DFT results

According to HSE06 hybrid DFT, Cu at the C position (CuC) in zinc-blende silicon carbide (neutral defect with 3 unpaired electrons) (remark: its small supercell probably lowers the symmetry; from a small supercell, whose images affect the defect strongly) has a separation between the copper atom and each of its 4 nearest silicon atoms of 2.12 Å and a Cu–Si stretching force constant for the 4 nearest Si neighbors of 12.5 eV/Å².